## monoclinic zirconium dioxide, chlorine–vacancy defect pair (Cl_O–V_O), charge -2, spin 1/2, on the O site with 4 Zr at a mean 2.21 Å and the O site with 3 Zr at a mean 2.09 Å, about C1 symmetry, nucleus: Zr with 6 O at 2.06 to 2.26 Å, 3.47 Å from the atom with the most spin
r2SCAN on HSE06 geometries results
remark: hardly checked against measurements for such a metal; much of the isotropic part may be the PAW potential's error; the isotropic part is numerically unsure by about 3 MHz; the orbital term is left out, and may be large; the isotropic part lacks core polarization; in a test radical the isotropic part was over 25% off the all-electron value
isotropic hyperfine parameter a for zirconium-91: -15.1 MHz

## ordered Hf0.5Zr0.5O2 in Pc, monoclinic, aluminum–vacancy defect pair (Al_Hf–V_O), polar orthorhombic phase, Hf and Zr in alternate (001) planes, charge 0, spin 1/2, on the O site with 2 Hf and 2 Zr at a mean 2.19 Å, about C1 symmetry, nucleus: Zr with 6 O at 2.04 to 2.28 Å, 3.45 Å from the atom with the most spin
PBEsol on HSE06 geometries results
remark: hardly checked against measurements for such a metal; much of the isotropic part may be the PAW potential's error; the isotropic part is numerically unsure by about 3 MHz; the orbital term is left out, and may be large; the isotropic part lacks core polarization
isotropic hyperfine parameter a for zirconium-91: -7.74 MHz